{"compound": "Bi2Sb2Te5Se", "space_group": "Cm", "method": "r2SCAN", "remark": "doubtful: it includes the strain energy of another functional's geometry", "heat of formation [eV per atom]": -0.21}
{"compound": "VRuN", "space_group": "I-4m2", "method": "MACE-MPA-0 (machine-learned potential)", "heat of formation [eV per atom]": -0.31}
{"compound": "PtPdNi2Si2Ge2", "space_group": "Pm", "method": "PBEsol", "heat of formation [eV per atom]": -0.52}
{"compound": "ordered Zr0.5Ti0.5Si", "space_group": "Pmc21", "method": "PET-MAD-S 1.6 (machine-learned potential)", "heat of formation [eV per atom]": -0.86}
{"compound": "ZrSSe", "space_group": "P3m1", "system": "2D sheet, 1L", "method": "rev-vdW-DF2", "heat of formation [eV per atom]": -1.48}
{"compound": "ordered GaP0.4As0.6", "space_group": "Imm2", "method": "r2SCAN", "heat of formation [eV per atom]": -0.48}
{"compound": "ordered Hf0.5Zr0.5C", "space_group": "R-3m", "method": "PBE", "heat of formation [eV per atom]": -0.97}
{"compound": "InGa3Al2As2Sb4", "space_group": "Cm", "method": "PBE", "heat of formation [eV per atom]": -0.19}
{"compound": "geikielite (MgTiO3)", "space_group": "R-3", "lab value": "formation enthalpy -1573 kJ/mol (geikielite, rhombohedral, 298 K)", "method": "WC", "remark": "doubtful: it includes the strain energy of another functional's geometry", "heat of formation [eV per atom]": -3.05}
{"compound": "GeSiCSn", "space_group": "P3m1", "method": "MACE-MPA-0 (machine-learned potential)", "heat of formation [eV per atom]": 0.36}
{"compound": "Ga2Al4SbPAs4", "space_group": "C222", "method": "PBE", "heat of formation [eV per atom]": -0.39}
{"compound": "Fe2P-type Pt2Ge", "method": "PBE", "heat of formation [eV per atom]": -0.35}
{"compound": "mercuric telluride", "space_group": "F-43m", "lab value": "formation enthalpy -7.6 kcal/mol (298 K)", "method": "PBE", "remark": "doubtful: it includes the strain energy of another functional's geometry", "heat of formation [eV per atom]": -0.15}
{"compound": "HfZr2Ti2N5", "space_group": "C2/m", "method": "revPBE", "remark": "doubtful: it includes the strain energy of another functional's geometry", "heat of formation [eV per atom]": -1.73}
{"compound": "KSnO3", "space_group": "P4mm", "method": "SevenNet-l3i5 (machine-learned potential)", "heat of formation [eV per atom]": -1.24}
{"compound": "Ba2TiSnO6", "space_group": "Fm-3m", "method": "SevenNet-l3i5+D3(BJ) (machine-learned potential)", "heat of formation [eV per atom]": -2.76}
{"compound": "FeCo3Ni4B4", "space_group": "Amm2", "method": "PET-OMat-S (machine-learned potential)", "heat of formation [eV per atom]": -0.26}
{"compound": "Li2PdP2O7", "space_group": "Imma", "method": "PBE", "heat of formation [eV per atom]": -1.96}
{"compound": "Sb2Ge2Se5", "space_group": "P-3m1", "method": "PET-MAD-S 1.6 (machine-learned potential)", "remark": "doubtful: it includes the strain energy of another functional's geometry", "heat of formation [eV per atom]": -0.20}
{"compound": "PtCuAl2", "space_group": "P4/mmm", "method": "PBEsol", "heat of formation [eV per atom]": -0.62}
{"compound": "Hf3Si3N8", "space_group": "Pm", "method": "PET-OMat-S (machine-learned potential)", "heat of formation [eV per atom]": -1.22}
{"compound": "HfZr2WO8", "space_group": "P-4m2", "method": "r²SCAN+D3(BJ)", "heat of formation [eV per atom]": -3.19}
{"compound": "AlBN2", "space_group": "Cm", "method": "LDA", "heat of formation [eV per atom]": -1.34}
{"compound": "CsVAs2Te7", "space_group": "C2", "method": "PET-OMat-S (machine-learned potential)", "heat of formation [eV per atom]": -0.18}
{"compound": "Ge3Si2C", "space_group": "Cm", "method": "PBEsol", "heat of formation [eV per atom]": 0.21}
{"compound": "ordered BaSi1.25Ge0.75", "space_group": "C2", "method": "PET-OMat-S (machine-learned potential)", "heat of formation [eV per atom]": -0.38}
{"compound": "LiTi2S4", "space_group": "Fd-3m", "method": "r2SCAN", "remark": "doubtful", "heat of formation [eV per atom]": -1.60}
{"compound": "TiSiN2S", "space_group": "Cm", "method": "PBE", "heat of formation [eV per atom]": -1.04}
{"compound": "spinel MgRh2O4", "method": "MACE-MPA-0 (machine-learned potential)", "heat of formation [eV per atom]": -1.40}
{"compound": "TaTi2Se6", "space_group": "C2/m", "system": "2D sheet, 1L", "method": "r²SCAN+rVV10", "heat of formation [eV per atom]": -1.10}
{"compound": "antimony(III) sulfide", "space_group": "Pnma", "lab value": "formation enthalpy -34.656 kcal/mol (antimonite, 298 K)", "method": "LDA", "remark": "doubtful: it includes the strain energy of another functional's geometry", "heat of formation [eV per atom]": -0.37}
{"compound": "HfSnS4", "space_group": "Imma", "method": "PBE", "remark": "doubtful: it includes the strain energy of another functional's geometry", "heat of formation [eV per atom]": -0.91}